Computed values

[r2SCAN] Ti2AlN MAX phase: mean ε2 of the transitions between bands from 800 to 2500 nm = 25.4, mean absorption of a small sphere in water from 700 to 1350 nm = 6.0 μm² per μm³, mean absorption of a small sphere in water from 400 to 700 nm = 13.2 μm² per μm³
[r2SCAN] Ti3Si2 [P4/mbm]: mean ε2 of the transitions between bands from 800 to 2500 nm = 29.5, mean absorption of a small sphere in water from 700 to 1350 nm = 5.6 μm² per μm³, mean absorption of a small sphere in water from 400 to 700 nm = 14.2 μm² per μm³
[r2SCAN] orthorhombic ErNiAl4 [Cmcm]: mean ε2 of the transitions between bands from 800 to 2500 nm = 37.7, mean absorption of a small sphere in water from 700 to 1350 nm = 4.6 μm² per μm³, mean absorption of a small sphere in water from 400 to 700 nm = 11.6 μm² per μm³
[r2SCAN] monoclinic HfZr4C4 [C2/m]: mean ε2 of the transitions between bands from 800 to 2500 nm = 18.1, mean absorption of a small sphere in water from 700 to 1350 nm = 6.7 μm² per μm³, mean absorption of a small sphere in water from 400 to 700 nm = 13.6 μm² per μm³
[r2SCAN] orthorhombic Sc2Si [Pnma]: mean ε2 of the transitions between bands from 800 to 2500 nm = 19.8, mean absorption of a small sphere in water from 700 to 1350 nm = 5.4 μm² per μm³, mean absorption of a small sphere in water from 400 to 700 nm = 13.7 μm² per μm³
[r2SCAN] tetragonal La4Bi2O [I4/mmm]: mean ε2 of the transitions between bands from 800 to 2500 nm = 21.7, mean absorption of a small sphere in water from 700 to 1350 nm = 10.5 μm² per μm³, mean absorption of a small sphere in water from 400 to 700 nm = 14.4 μm² per μm³
[r2SCAN] Sc2CoGe2 [C2/m]: mean ε2 of the transitions between bands from 800 to 2500 nm = 29.7, mean absorption of a small sphere in water from 700 to 1350 nm = 5.7 μm² per μm³, mean absorption of a small sphere in water from 400 to 700 nm = 14.5 μm² per μm³
[r2SCAN] orthorhombic TmCo2Ga3 [Cmcm]: mean ε2 of the transitions between bands from 800 to 2500 nm = 38.9, mean absorption of a small sphere in water from 700 to 1350 nm = 5.6 μm² per μm³, mean absorption of a small sphere in water from 400 to 700 nm = 15.3 μm² per μm³
[r2SCAN] PrPd2Ga [Pnma]: mean ε2 of the transitions between bands from 800 to 2500 nm = 35.4, mean absorption of a small sphere in water from 700 to 1350 nm = 5.5 μm² per μm³, mean absorption of a small sphere in water from 400 to 700 nm = 16.5 μm² per μm³
[r2SCAN] Ta3Al [Cmcm]: mean ε2 of the transitions between bands from 800 to 2500 nm = 46.7, mean absorption of a small sphere in water from 700 to 1350 nm = 3.7 μm² per μm³, mean absorption of a small sphere in water from 400 to 700 nm = 11.7 μm² per μm³
[r2SCAN] rhombohedral Fe5Co2 [R-3m]: mean ε2 of the transitions between bands from 800 to 2500 nm = 26.2, mean absorption of a small sphere in water from 700 to 1350 nm = 5.6 μm² per μm³, mean absorption of a small sphere in water from 400 to 700 nm = 14.0 μm² per μm³
[r2SCAN] 1T-molybdenum disulphide: mean ε2 of the transitions between bands from 800 to 2500 nm = 26.2, mean absorption of a small sphere in water from 700 to 1350 nm = 6.6 μm² per μm³, mean absorption of a small sphere in water from 400 to 700 nm = 18.3 μm² per μm³